DFT results

MoWCo3Pt4 [Cm, no. 8]; r2SCAN (remark: doubtful); ΘD (elastic): 367.5 K
Fe5Co3NiPd [Cm, no. 8]; MACE-MPA-0 (machine-learned potential); ΘD (elastic): 399.2 K
K2LiBP2 [C2/m, no. 12]; MACE-MPA-0 (machine-learned potential); ΘD (elastic): 300.5 K
IrAg2Zn8 [Immm, no. 71]; PBEsol; ΘD (elastic): 254.9 K
HgAlGaTe2Se2 [P1, no. 1]; r2SCAN; ΘD (elastic): 194.1 K
MgHfAs2 [R3m]; PBEsol; ΘD (elastic): 240.7 K
Sb2TeSe2 [C2/m, no. 12]; r2SCAN+D3(BJ); ΘD (elastic): 195.6 K
Ta3Nb2Pt [Cmmm, no. 65]; MACE-MPA-0 (machine-learned potential); ΘD (elastic): 283.0 K